compound	space group	case	theory	result
UMoO₄F₄	P321	-	HSE06	computed min. direct gap 4.55 eV
PbAuLa	P-62m	non-spin-polarized	r2SCAN	cell volume per atom 27 Å^3/atom
scheelite-type TcCsO<sub>4</sub>	-	-	HSE06	E<sub>g</sub>^HSE06 5.02 eV
Ir<sub>2</sub>KAs<sub>2</sub> (001)	I4/mmm	different surface termination	r2SCAN	surface energy per unit area 0.5 J/m^2
orthorhombic CuLa<sub>2</sub>O<sub>4</sub>	-	-	r2SCAN	E<sub>f</sub> -2.8 eV per atom
LiIr2Al	Fm-3m	-	r2SCAN	ρ<sub>calc</sub> 13.68 g/cc; energy of cohesion 5.44 eV per atom; electronic density of states at the Fermi level N(E<sub>F</sub>) 0.675 per eV per atom
PtPbS<sub>2</sub>	Cmc2<sub>1</sub>	-	r2SCAN	cell volume per atom 25 Å^3/atom
TmPtIn	P-62m	-	r2SCAN	E<sub>f</sub> -1.1 eV per atom
CdCl<sub>2</sub>	I-42d	-	r2SCAN+U, scaled to measurement	Mn²⁺ luminescence energy from r2SCAN+U 2.33 eV
ThIr3	Pm-3m	-	PBE	ρ<sub>calc</sub> 18.77 g/cc; ΔE vs. competing phases 102 meV atom⁻¹; energy of cohesion 7.64 eV per atom; electronic density of states at the Fermi level N(E<sub>F</sub>) 0.67 per eV per atom
SnAs<sub>2</sub>O<sub>7</sub>	C2/c	-	r2SCAN+rVV10	net magnetic moment μ 0.0 μB/atom
RbNbO<sub>9</sub>S<sub>2</sub>	Pnma	-	r2SCAN	E<sub>f</sub> -2.0 eV per atom